{"compound": "amorphous Ga-Zn-O with Ga:Zn = 5:1", "system": "O atom (bonded to 1 Ga and 2 Zn; 3.35 Å from the defect) at interstitial H (charge +1; as a hydroxyl; nearest metals Ga at 2.3 Å, Ga at 2.5 Å, Zn at 2.6 Å, Ga at 2.6 Å and Zn at 3.1 Å)", "method": "r²SCAN", "remark": "such values missed their lab check; a learned potential made the glass", "C_Q (e²qQ/h) of ¹⁷O [MHz]": 3.35, "quadrupolar asymmetry": 0.39}
{"compound": "Si–C scission (cluster: Si(OH)F2-CH3, model for: low-k OSG, etchant: aq. NH2O⁻)", "system": "3 additional explicit water molecules, 1 M etchant, associative mechanism", "method": "ωB97M-V/SMD//B3LYP-D4", "remark": "this method missed its lab check", "ΔG‡(25 °C, largest rise from reactants or any earlier minimum, incl. off-path) [kJ/mol]": 124.0, "log10(k_Eyring/s⁻¹) per bond at 25 °C with 1 mol/L etchant": -8.9, "base-10 logarithm of the second-order rate constant per bond in L/(mol·s) from the Eyring equation at 25 °C and infinite dilution": -2.5}
{"compound": "the gas-phase abstraction Ni(Me-amd)2 + H → Ni(CH3NC(CH2)NCH3)(Me-amd) + H2", "system": "Me-amd: N,N'-dimethylacetamidinate", "method": "PW6B95-D3(BJ)//ωB97X-D3(BJ)", "remark": "the same calculation in ωB97M-V missed its lab check on activation energies", "H(TS) − H(separated reactants) at 298 K on the doublet (S = 1/2) surface [kJ/mol]": 21.1}
{"compound": "surface reaction ZrCl4* → ZrCl3* + Cl* on aluminum-terminated D023-ZrAl3(110)", "method": "rev-vdW-DF2", "remark": "this method puts whole depositions too far uphill", "reaction energy with each species adsorbed separately [eV]": 0.47}
{"compound": "polar orthorhombic (Pca21) Hf0.5Zr0.5O2 with La on 6.25% of the cation sites and H on 3.12% of the anion sites", "system": "stress-free, one quasi-random Hf15Zr15La2O62H2 cell", "method": "r²SCAN+rVV10", "average low-frequency dielectric constant at constant strain": 23.2, "static relative permittivity ε_r along the long axis a at constant strain": 20.2, "static dielectric tensor component ε_22 at constant strain": 24.4, "static relative permittivity ε_r along the polar c-axis at constant strain": 24.8}
{"compound": "beta-Si3N4", "space_group": "P63/m", "system": "P on Si's site, charge -3, P relaxed off the site, like an interstitial beside a vacancy, no free-carrier scattering, 1e20 defects/cm³", "method": "r²SCAN + T-matrix and Boltzmann transport", "remark": "this method missed its lab check on dopants that give free carriers; this method makes the pure crystal's conductivity far too high", "average phonon-defect scattering rate at 2 THz due to the mass difference only [ns⁻¹]": 0.0014, "average phonon-defect scattering rate at 3 THz due to the mass difference only [ns⁻¹]": 0.0095, "average phonon-defect scattering rate at 4 THz due to the mass difference only [ns⁻¹]": 0.024, "average phonon-defect scattering rate at 6 THz due to the mass difference only [ns⁻¹]": 0.18, "average phonon-defect scattering rate at 8 THz due to the mass difference only [ns⁻¹]": 0.63, "average phonon-defect scattering rate at 12 THz due to the mass difference only [ns⁻¹]": 0.78}
{"compound": "a-HfSiO4", "system": "reaction Si-O + CH3OH → Si-OCH3 + H-O of one molecule with one Si-O bond, d(Si–O) = 1.66 Å, chosen as typical, attacked SiO_4 site, leaving O coordinated by 1 Si and 2 Hf (100°, 101° to the bond), molecule beside the bond, unreacted", "method": "r²SCAN+rVV10", "remark": "a learned potential made the glass; other bonds change too", "d(Si–O) between the attacked and leaving atoms [Å]": 1.66, "Si–O distance (attacked atom to the molecule's O) [Å]": 2.80, "separation of the migrating hydrogen from the molecule-derived oxygen [Å]": 0.99, "distance between the leaving-group oxygen and the transferring hydrogen [Å]": 3.31}
{"compound": "amorphous In-Ga-O with In:Ga = 1:2", "system": "Ga atom (bonded to 5 O; 3.92 Å from the defect) at interstitial H (charge -1; as a hydroxyl; nearest metals Ga at 2.5 Å, Ga at 2.6 Å, In at 2.7 Å, In at 3.2 Å and Ga at 3.2 Å)", "method": "LAK on r²SCAN geometries", "remark": "such values missed their lab check; a learned potential made the glass; metals trap two of the electrons, and in HSE06 such forms are almost never as stable as charge +1", "⁷¹Ga quadrupolar coupling constant C_Q [MHz]": -17.7}
{"compound": "NbBr5(ads) → NbBr4(ads) + Br(ads) on NbSi2(10-12) (Si termination, Si precoverage 13.7 nm⁻²)", "system": "slab cell with a surface area of 1.53 nm²", "method": "harmonic transition-state theory on rev-vdW-DF2", "remark": "this method missed its lab check on clean surfaces' barriers; the surface itself rearranges; the layer has a lower arrangement that the search missed; the barrier may be too high, as the path starts above the reactants' lowest state; may be too fast, as any rise to the separated fragments isn't counted", "log₁₀ of the forward rate constant k_f (s⁻¹) at 200 °C": 6.3, "log₁₀ of the forward rate constant k_f (s⁻¹) at 300 °C": 7.5, "log₁₀ of the forward rate constant k_f (s⁻¹) at 400 °C": 8.3}
{"compound": "amorphous phase of In-Ga-Zn-O with 10:1:1 cation stoichiometry", "system": "O atom (bonded to 4 In; 2.96 Å from the defect) at interstitial H (charge +1; as a hydroxyl; nearest metals Zn at 2.5 Å, In at 2.8 Å, In at 2.9 Å, In at 3.0 Å and In at 3.0 Å)", "method": "r²SCAN", "remark": "not checked against measurements; a learned potential made the glass; the structure isn't a minimum in HSE06; includes a lasting rearrangement of the glass; without the cell's charged background, about 0.2 eV higher per unit of positive charge; with the core hole its sign may differ", "initial-state O 1s core-level shift (CLS) from the mean O binding energy in the defect-free film [eV]": 0.28, "initial-state contribution to the O 1s binding energy shift, referenced to the same atom with no defect present [eV]": 0.17}
{"compound": "cerium-doped HfO2 in the polar Pca2_1 phase, Ce on 12.5% of cation sites", "system": "ε = 0% (biaxial), (001) film, Hf28Ce4O64 SQS supercell, uniform P reversal, spacer and polar layers trading places", "method": "HSE06 on r²SCAN+rVV10 geometries", "remark": "not checked against measurements", "ferroelectric switching barrier [meV per formula unit]": 58.3}
{"compound": "amorphous Si4O5N2 with one added Ni atom", "system": "in the 0 charge state, mean over the most stable site of each cell", "method": "r²SCAN", "remark": "a learned potential made the glass", "Ni Bader charge [e]": 0.13, "net spin moment [Bohr magnetons]": 0.0}